First-principles data

We ran r2SCAN with a full core hole on an O atom (neighbours Ga at 1.80 Å (which has 4 O), Zn at 1.88 Å (4 O), Zn at 1.95 Å (5 O)) in low-density non-crystalline InGaZnO₄ (mass density 5.53 g/cm³) (quenched sample no. 5, free of defects, convolved with a 1 eV broadening function, energies calibrated on the observed peak of ZnO) (remark: not checked against measurements; a learned potential made the glass) and found that its cross section at the 1st of 2 maxima in the O K-edge NEXAFS spectrum is 1.22 Mb and its O K-edge absorption cross section at the 2nd of 2 peaks is 0.77 Mb.